Computed values

At the r2SCAN level, orthorhombic Ag14GaSn (space group Amm2, no. 38) shows a Fermi-level density of states g(EF) in the presence of SOC of 0.26 per eV per atom.